monoclinic CsAgH₄SO₅ [No. 8]
functional: GGA-PBE
mean distance from the Ag site to its 4 nearest neighbours: 2.364 Å